HSE12 gives InCu2Sn4 (space group R-3m) (+2% biaxial strain in the (11-20) plane, other dimensions held) a density of states within about 0.2 eV of the Fermi energy of 0.324 states/eV per atom, a strain energy per atom of 7.034 meV per atom and an average in-plane stress (σxx + σyy)/2 (tensile > 0) of 2.172 GPa.

vdW-DF2 predicts that gallium(III) arsenate (space group C2221) has a computed lowest direct bandgap of 2.592 eV.

PET-OMat-S (machine-learned potential) predicts that Ga5N2P2Sb (space group R3m) (remark: without LO-TO splitting) has a highest Γ-point phonon frequency of 580 1/cm.

rVV10 predicts that TiW2O8 (space group P-3m1) has a softest optical mode frequency at q = 0 (negative if unstable) of 13.52 1/cm.

DFT (r2SCAN) predicts that AlB2-type hafnium diboride (+1% uniaxial strain along [1-100]) has a softest optical mode frequency at q = 0 (negative if unstable) of 439.1 1/cm.

DFT (r2SCAN) gives ordered Mg0.5Hg0.5Te (space group P3m1) an electron effective mass of 0.07 mₑ.

DFT (r2SCAN) gives O2TeZn3 (space group Cmc21) a mean κ_lat (T = 300 K) of 4.998 W/mK and a mean κ_lat of the monoisotopic crystal at T = 300 K of 5.107 W/mK.

DFT (r2SCAN) gives FrH3KRb (space group C2/m) a low-frequency dielectric constant of 9.0.